Computed values

CuCl, (110)-oriented film, ~9 Å thick, outermost Cl replaced by I by PBE+D3(BJ) => valence band maximum below the vacuum level 4.57 eV
MgSc2GeO6 (P21/c), (010) surface, 10.6 Å film by r2SCAN meta-GGA => valence band maximum below the vacuum level 6.65 eV